{"formula": "ordered AgAlSe₁.₅Te₀.₅", "sg": "C2", "xc": "PBE", "electron band mass [m_0]": 0.12}
{"formula": "calcium scandium tantalum oxide Ca₂ScTaO₆", "sg": "P4/mmm", "xc": "PBEsol", "remark": "doubtful", "electron band mass [m_0]": 0.42}
{"formula": "ordered Mg₀.₃₇₅Cd₀.₂₅Zn₀.₃₇₅O", "sg": "P3m1", "xc": "PBE+D3", "electron band mass [m_0]": 0.19}
{"formula": "Ba₂Sr₂MoRuO₈", "sg": "Amm2", "case": "under biaxial strain of +2% in the (001) plane", "xc": "PBE", "electron band mass [m_0]": 0.69}
{"formula": "Ag₃SBr", "sg": "R32", "xc": "PBEsol", "remark": "doubtful: the gap is so narrow that the bands may be inverted", "electron band mass [m_0]": 0.15}
{"formula": "Ba2TiOF6", "sg": "Cc", "case": "+3% uniaxial strain along [010]", "xc": "optB86b-vdW", "remark": "doubtful", "electron band mass [m_0]": 4.71}
{"formula": "BiSbSeTe₂", "sg": "R3m", "xc": "TASK", "electron band mass [m_0]": 0.13}
{"formula": "NiCoF₂Cl₂", "sg": "Cmmm", "xc": "PBE", "remark": "doubtful: the gap is so narrow that the bands may be inverted", "electron band mass [m_0]": 3.82}
{"formula": "ordered In₀.₅Al₁.₅O₃", "sg": "Pm", "xc": "PBE", "electron band mass [m_0]": 0.33}
{"formula": "ZrTiO4", "sg": "P4/nbm", "xc": "r2SCAN", "electron band mass [m_0]": 3.24}
{"formula": "tetragonal LaVO4", "sg": "I41/amd", "case": "+3% biaxial strain in the (100) plane, other dimensions held", "xc": "r2SCAN", "electron band mass [m_0]": 1.28}
{"formula": "ordered Al₂Hf₀.₅Ti₀.₅O₅", "sg": "Amm2", "xc": "LAK", "electron band mass [m_0]": 4.22}
{"formula": "monoclinic HfO₂", "case": "+1% biaxial strain in (010), no Poisson relaxation", "xc": "PBE", "electron band mass [m_0]": 1.52}
{"formula": "Ge₂NBr", "sg": "Pmn2₁", "case": "lattice parameters set to Ge₂NCl values", "xc": "rev-vdW-DF2", "electron band mass [m_0]": 0.29}
{"formula": "CsAu", "sg": "Pm-3m", "case": "-0.75% uniaxial strain along [111]", "xc": "PBEsol", "electron band mass [m_0]": 0.19}
{"formula": "ordered Sn₀.₅Si₀.₅O₂", "sg": "I4̄", "case": "lattice parameters set to GeSiO₄ values", "xc": "PW91", "electron band mass [m_0]": 0.55}
{"formula": "gallium aluminum oxide GaAlO₃", "sg": "R3m", "case": "under biaxial strain of +2% in the (0001) plane", "xc": "PBE+D4", "electron band mass [m_0]": 0.29}
{"formula": "La2GaAlO6", "sg": "P4/mmm", "case": "at 5 GPa", "xc": "PBEsol", "electron band mass [m_0]": 0.52}
{"formula": "ordered Sn₀.₇₅Ge₀.₂₅O₂", "sg": "P2", "xc": "PBEsol", "electron band mass [m_0]": 0.17}
{"formula": "ScGaN2", "sg": "R-3m", "xc": "PBEsol", "electron band mass [m_0]": 0.50}
{"formula": "Zn2GeSiN4", "sg": "Pc", "xc": "PBEsol", "electron band mass [m_0]": 0.26}
{"formula": "Y₂GeO₅", "sg": "C2/c", "xc": "PBE", "electron band mass [m_0]": 0.47}
{"formula": "barium tungsten oxide Ba₃WO₆", "sg": "R3̄", "xc": "PBEsol", "electron band mass [m_0]": 0.95}
{"formula": "GaAlS3", "sg": "Cc", "case": "+1.5% biaxial strain in the (001) plane", "xc": "PBEsol", "electron band mass [m_0]": 0.31}